Computed values

Compound	Case	Method	Remark	Thermodynamic threshold energy at 0 K [eV]
reaction LuH3(g) + e⁻ → LuH2⁺(g) + H⁻(g) + e⁻	-	CCSD(T)//ωB97X-D3(BJ)	not checked against measurements	8.75
the gas-phase dissociative electron attachment e⁻ + WH2F → WHF⁻ + H	-	r2SCAN-D4//ωB97X-D3(BJ)	not checked against measurements; a ground state's spin is unsure	2.09
MoO2Br⁺ formation from gas-phase MoO2Br2 (e⁻ + MoO2Br2 → MoO2Br⁺ + Br + 2e⁻)	-	PBE0-D3(BJ)//ωB97X-D3(BJ)	not checked against measurements	12.81
gas-phase dissociative ionization e⁻ + RhH(chd) → Rh(chd)⁺ + H + 2 e⁻	chd: 1,3-cyclohexadiene	PBE0-D3(BJ)//ωB97X-D3(BJ)	not checked against measurements	8.67